Simulation summary

An O atom (in ClMoO; bonded to Mo, and to 3 Mo of the surface) of reacted MoOCl4 (split into ClMoO (on Mo) and 3 × Cl (on Mo)) on bare Mo(110) (coverage 0.89 per nm²) was studied in PBEsol ΔSCF on r2SCAN+rVV10 geometries (remark: not checked against measurements; other products may be lower), where its ΔBE(O 1s) vs. O bonded to Mo in MoOCl$_{4}$(g) (adsorbate-free surface work function Φ added) equals -3.28 eV. Within r2SCAN+rVV10//rev-vdW-DF2, SiCl overlayer on NiSi(111) with both Ni and Si exposed (supercell area of 1.16 nm²) (remark: not checked against measurements; the surface itself rearranges) is found to have a coverage-dependent average formation energy per adsorbate, θ = 5.2 nm⁻², relative to SiH$_{4}$, HCl and H$_{2}$ in the gas phase of -1.51 eV. F-atom loss on electron ionization of gaseous MoF$_{5}$(OH) (products: MoF$_{4}$(OH)⁺ + F + 2 e⁻) was studied in CCSD(T)//ωB97X-D3(BJ) (remark: not checked against measurements; some of this molecule's thresholds have a large triples correction; a structure keeps a stray imaginary mode), where its thermochemical threshold at 0 K equals 13.05 eV. A Zn atom (neighbours O at 1.94, 1.96 and 1.98 Å; H at 1.64 Å; nearest metal Zn at 2.85 Å; 1.64 Å from the defect) at interstitial H (charge -1; as H on metal; nearest metals Zn at 1.6 Å, In at 2.1 Å, Zn at 2.1 Å, Ga at 3.0 Å and In at 3.2 Å) in low-density amorphous InGaZnO$_{4}$ (4.75 g/cm³) was studied in r2SCAN meta-GGA (remark: such values missed their lab check; a learned potential made the glass; usually not the lowest form at this charge), where its C_Q(⁶⁷Zn) equals 17.6 MHz and its asymmetry η$_{Q}$ of the quadrupole coupling tensor equals 0.85. Within PBEsol ΔSCF on r2SCAN+rVV10 geometries, a C atom (in C5H2F5O2; bonded to 2 F and C) of reacted hexafluoroacetylacetone (enol) (split into C5H2F5O2 (on Ti) and F (on Ti)) on bare TiN(100) (coverage 0.86 per nm²) (remark: not checked against measurements; other products may be lower) is found to have a core-level C 1s binding-energy shift (relative to C bonded to 3 F and C in gaseous Hhfac, 1.34, 1.34, 1.34 and 1.52 Å from its heavy neighbours, after adding the adsorbate-free surface's work function) of -7.35 eV. Within transition-state theory on r2SCAN+rVV10, the reaction MoOCl4 → MoOCl3* + Cl* on Ru(0001), with a quarter layer of O in hcp hollows (2×2) (1.01 nm² cell, gas at 10 Pa) (remark: this method missed its lab check on sticking probabilities; an upper limit; no saddle was found) is found to have a log10 of the reaction probability per surface collision at 250 °C of 0.0. Within HSE06 hybrid DFT, a Si$_{Ge}$ center in germanium (remark: this method missed its lab check) is found to have an only stable charge state q of 0.00 e. Within DD-PBE0, N on O's site in amorphous In-Ga-Zn oxide (In:Ga:Zn = 5:1:6) (at an O site originally bonded to In at 1.99 Å, In at 2.19 Å, In at 2.20 Å, In at 2.24 Å, Fermi level at the conduction band minimum, against ½N2 and ½O2) (remark: a learned potential made the glass; not checked against measurements, and a related check on crystals missed; a single hole may be bound too weakly; one site in one model) is found to have an energy required to form the defect in charge state 0 of 4.86 eV. Within HSE06 + Boltzmann transport with a constant mean free path, cubic Laves phase Al$_{2}$Lu (structure optimized with r2SCAN) (remark: not checked against measurements) is found to have a transverse orbital magnetoresistance ratio averaged over three axes for field times mean free path of 100 T nm of 1.4 %, a transverse orbital magnetoresistance ratio averaged over three axes for field times mean free path of 1000 T nm of 42 %, a longitudinal orbital magnetoresistance Δρ/ρ at Bℓ = 100 T nm, averaged over three axes of 1.0 % and a longitudinal orbital magnetoresistance Δρ/ρ at Bℓ = 1000 T nm, averaged over three axes of 26 %. The reaction [C4H8O]H* + Ru(EtCp)2 → [C4H8O]Ru(EtCp)* + EtCpH (Ru(EtCp)2 = bis(ethylcyclopentadienyl)ruthenium) at a full inhibitor layer of butanal (bound by butanal + H* → C4H9O*; 3.0 per nm²) on hydroxylated monoclinic ZrO2(-111), with 4.5 bridging OH per nm² (1.33 nm² cell) was studied in optB88-vdW//r2SCAN+rVV10 (remark: not checked against measurements), where its energy of the adsorbed products relative to the separated reactants equals 0.75 eV. one Bi atom on free-standing monolayer h-BN with a divacancy was studied in HSE06+rVV10 on r2SCAN+rVV10 geometries (remark: the same calculation in r2SCAN+rVV10 missed its lab check), where its adsorption energy at the most stable site, relative to the isolated atom (positive = bound) equals 5.24 eV, its E$_{TS}$ − E$_{free}$ atom for penetration through the sheet equals -2.67 eV, its relative energy of the deepest site (zero: adatom on pristine sheet) equals -5.05 eV and its energy at the top of the pass-through path measured from the adatom state on the pristine monolayer equals -2.48 eV. Within HSE06 hybrid DFT, a Cu$_{Mo}$ center in rhombohedral molybdenum(IV) sulfide (remark: this method missed its lab check) is found to have a q$_{max}$ (stable charge states) of 0.00 e and a lowest stable charge state of -2 e. The etch step (*N)2(*NH)Hf(NH2) + HF(g) + H2O(g) → (*N)2(*NH)HfF + H2O(g) + NH3(g) (HF replacing NH2, with H2O as the proton's relay; Hf in place of the reacting Si atom; the site also has a dative bond to *NH) on β-Si3N4(0001) with 6.0 NH2 and 6.0 NH per nm² (1.50 nm² cell) was studied in RPBE//r2SCAN+rVV10 (remark: not checked against measurements; a lower adsorbed state, with the proton already passed, may exist), where its energy change on co-adsorbing the two unreacted molecules (negative means bound) equals -0.73 eV. Within LAK on r2SCAN geometries, an O atom (bonded to 1 Ga and 2 Zn at 1.83 to 1.99 Å) in amorphous In-Ga-Zn oxide (In:Ga:Zn = 4:2:3) (defect-free, quenched sample 2) (remark: such values missed their lab check; a learned potential made the glass) is found to have a ¹⁷O quadrupole coupling C_Q (eQV_zz/h) of 4.36 MHz. Within r2SCAN+rVV10, one triplet O2 molecule in amorphous SiO$_{2}$ containing one OH for every six silicon atoms (simulated as Si$_{36}$O$_{75}$H$_{6}$) (energetically preferred site in one glass model, centered 2.9 Å from the nearest atom of the unperturbed network, closest approach O–H at 2.89 Å, guest at rest) (remark: the glass is a bond-switching model; the search can miss sites where the gas takes an electron or reacts) is found to have a net Bader charge on the molecule of -0.02 e, a ratio of the molecule's spin magnetic moment to its gas-phase value of 0.99, an intramolecular bond length of 1.225 Å, a maximum displacement d$_{max}$ of any glass atom of 0.06 Å and a glass strain energy of 0.01 eV. A C atom (bonded to 3 H and O; C-O 1.42 Å; one of 2 alike) of intact adsorbed Hf(OMe)4 on amorphous SiO$_{2}$ with 4.1 Si-CH$_{3}$ groups/nm² (adsorbate coverage of 0.69 per nm²) was studied in r2SCAN+rVV10 (remark: one small patch, and a learned potential made the glass), where its d_C-H equals 1.09 Å and its height above the topmost non-hydrogen atom of the adsorbate-free surface equals -3.0 Å. B on Ga's site next to a vacancy of Ga in wurtzite GaN (space group P63mc) (charge -3, C1 symmetry, local vibrational mode: the 6th highest of 6 found about its light atoms, in a phonon gap) was studied in r2SCAN meta-GGA (remark: the defect has a further local mode, which wasn't calculated; further local modes may be missing), where its mode kinetic energy fraction on the defect B equals 0.34, its modal KE fraction (N neighbour, 1.73 Å from defect B) equals 0.32, its fraction of the mode's kinetic energy on an N atom 1.70 Å from the defect's B (larger fraction of 2 such atoms) equals 0.10, its fractional contribution to the mode's kinetic energy from the smaller contributor of 2 nitrogen atoms 1.70 Å from the defect's boron equals 0.07, its modal KE fraction (N neighbour, 1.51 Å from defect B) equals 0.02 and its polar angle θ of the displacement relative to c (defect B) equals 30 degrees. The reaction Hf(NMe2)4 → C8H23HfN4* + H* (by C-H scission; Hf(NMe2)4 = tetrakis(dimethylamido)hafnium) at a full inhibitor layer of 3-hexyne (bound by hexyne → C6H9* + ½ H2; 3.0 per nm²), less one molecule per cell, on bare Pt(111) (1.67 nm² cell, gas at 10 Pa) was studied in transition-state theory on optB88-vdW//r2SCAN+rVV10 (remark: not checked against measurements; assumes that the H is carried off; with estimated vibrations), where its log10 of the net rate per site in s⁻¹ at 150 °C, ignoring competing reactions equals 2.2, its log10 of the net rate per site in s⁻¹ at 250 °C, ignoring competing reactions equals 0.6 and its log10 of the net rate per site in s⁻¹ at 350 °C, ignoring competing reactions equals -0.4. electron-impact cracking of Co(CO)$_{2}$(NO)(OH$_{2}$) gas to Co(CO)$_{2}$(OH$_{2}$)⁺ + NO + 2e⁻ was studied in ωB97M-V//ωB97X-D3(BJ) (remark: not checked against measurements; spin-contaminated), where its thermochemical threshold at 0 K equals 7.51 eV. Within RPBE-D3//r2SCAN+rVV10, the GeCl$_{4}$ adsorption complex on OH-covered amorphous Al$_{2}$O$_{3}$, with 7.2 OH groups/nm² (adsorbed as the whole molecule, 0.90 per square nanometre) (remark: not checked against measurements; one small patch, and a learned potential made the glass; the surface is metastable, as it has a lower form; a bond of the surface opens) is found to have an adsorption energy, defined as E(adsorbate/surface) − E(surface) − E(free adsorbate) of -0.64 eV. Within DFT (PBEsol), Pca2₁ Hf$_{0.5}$Zr$_{0.5}$O$_{2}$ with 6.25% Ga on cation sites, compensated by vacancies on 1.56% of O sites (epitaxially strained to the (001) plane of the polar phase at -3% biaxial strain, in its own lowest-energy orientation, single Hf$_{15}$Zr$_{15}$Ga$_{2}$O$_{63}$ SQS) (remark: not checked against measurements) is found to have a shortest lattice parameter of the pseudocubic cell of 4.872 Å, an intermediate edge length of the pseudocubic cell of 5.078 Å and a longest pseudocubic lattice constant of 5.294 Å. Within ωB97M-V//r2SCAN+rVV10, GaMe3 adsorbed on hydroxylated monoclinic HfO2(001), with 7.6 bridging OH per nm² (adsorbed as the whole molecule, 0.95 per square nanometre) (remark: not checked against measurements) is found to have an adsorption energy, defined as E(adsorbate/surface) − E(surface) − E(free adsorbate) of -1.20 eV. AlN in the NaCl (B1) structure containing 8.33% zinc and 8.33% silicon on the metal sites (zero pressure, one Al$_{40}$Zn$_{4}$Si$_{4}$N$_{48}$ SQS) was studied in r2SCAN+rVV10 (remark: not checked against measurements), where its cell parameter a equals 4.045 Å. Within HSE06 (relaxed in HSE06), hydrogen interstitial (H_i) in amorphous Ga-Zn oxide with Ga:Zn = 2:1 (sample #1, 168 atoms) (remark: a learned potential made the glass; the activation energy is too high, to judge by measurements) is found to have a long-range migration barrier from the lowest-energy site, charge state +1 of 1.37 eV.